First-principles data

Calculations on LaCo5 (space group Cmmm, orthorhombic) with r²SCAN yield a formation energy of 0.04 eV/atom.
With r²SCAN, we obtain for SrCu2Al5 (space group Immm, orthorhombic) a ρλ product along the least favorable axis of 21.3 ×10⁻¹⁶ Ω m².
With r²SCAN, we obtain for BaMg4Ga2 (space group Cmmm, orthorhombic) a barium 5d density of states at the Fermi energy per eV per barium atom of 0.64, a gallium 4s density of states at the Fermi energy per eV per gallium atom of 0.060 and a gallium 4p density of states at the Fermi energy per eV per gallium atom of 0.72.
With r²SCAN, we obtain for TiFeP (space group P-62m) (remark: metallic, and in good metals electrons carry most of the heat) a ratio of bulk to shear moduli (K/G) of 1.55, a longitudinal sound velocity of 7.60 km/s, a shear-wave speed c_s of 4.48 km/s, an average sound velocity of 4.96 km/s, a θ_Debye of 636 K and a glass limit of κ_lat of 1.7 W/(m·K).
Calculations on MnPaSeS2 (space group P21/m, monoclinic) with r2SCAN shifted to the HSE06 gap yield a refractive index extrapolated to infinite wavelength of 3.43, a high-frequency dielectric constant ε_∞ of 11.7, a refractive index at 589 nm of 2.96, a long-wavelength birefringence of 0.916, a birefringence at 589 nm of 1.054 and a direct optical absorption onset E_onset at 1 μm⁻¹ of 1.14 eV.
With r2SCAN+U, we obtain for Li3MoCl6 (space group P-31c, trigonal) a m(Mo) of 2.15 Bohr magnetons.
With r²SCAN, we obtain for MoCrCo (space group Imma, orthorhombic) an average spin moment per Cr atom including induced moments of 0.51 Bohr magnetons and an average spin moment per Co atom including induced moments of 1.31 Bohr magnetons.
Calculations on LaSc2Ga6 (space group P6/mmm, hexagonal) with r²SCAN yield an average Bader volume of La of 22.1 Å3, an average Bader volume of Sc of 13.6 Å3 and an average Bader volume of Ga of 22.5 Å3.
Calculations on Cu4O(PO4)2 (space group P-1, triclinic) with r2SCAN+U yield a mean Bader charge on copper atoms of 1.30 e, a mean Bader charge on phosphorus atoms of 3.87 e and a mean Bader charge on oxygen atoms of -1.44 e.
Calculations on Gd6BCl12 (space group R-3, rhombohedral) with r2SCAN+rVV10 yield a principal component of the electric field gradient at the gadolinium site of -6.73 ×10²¹ V/m², a gadolinium electric field gradient (EFG) asymmetry parameter of 0.69, an absolute value of the nuclear quadrupole coupling constant of gadolinium of 207 MHz, a highest NQR transition frequency for Gd of 111 MHz, a principal component of the electric field gradient at the boron site of -0.023 ×10²¹ V/m² and a boron electric field gradient (EFG) asymmetry parameter of 0.00.
Calculations on Fr2NaDyBr6 (space group Fm-3m, cubic) with r2SCAN+rVV10 yield a m_e* (DOS) of 4.2 mₑ, an effective density of states in the conduction band at 300 K of 2.1e+20 cm⁻³, an E_CB2 − E_CB1 of 0.00 eV, a hole effective mass of 1.9 mₑ, a valence-band density-of-states effective mass of 7.3 mₑ and a N_V (300 K) of 5e+20 cm⁻³.
Calculations on Sr2Co(SeO3)2Cl2 (space group P21/c, monoclinic) with r2SCAN+U shifted to the HSE06 gap yield a refractive index at 589 nm normal to the ab plane of 1.81, a refractive index along the a axis at 589 nm of 1.89 and an index of refraction for b-polarized light (589 nm) of 1.89.
With r2SCAN+U, we obtain for elpasolite Cs2KFeF6 a formation energy of -2.98 eV/atom.
Calculations on NiGaCrO4 (space group Imma, orthorhombic) with r2SCAN+U yield a B_0 of 214 GPa.
Calculations on La5PdTe4 (space group I4/mmm, tetragonal) with r2SCAN+rVV10 yield an average Bader volume of La of 24.6 Å3, an average Bader volume of Pd of 36.6 Å3 and an average Bader volume of Te of 41.7 Å3.
Calculations on Ca3Pd7Ag2 (space group R-3m, rhombohedral) with r²SCAN yield a bandwidth of hyperbolic dispersion of 0.00 eV and a mean ε2 over 800–2500 nm (interband only, no Drude term) of 36.